First-principles data

formula & space group & functional & average nearest-neighbor distance at the 4-coordinate Bi site [angstrom] \\
\hline
AgBiCl4 & C2/m & PBE+D3(BJ) & 2.731 \\
monoclinic BiPO$_{5}$ & Cc, No. 9 & DFT (PBE) & 2.363 \\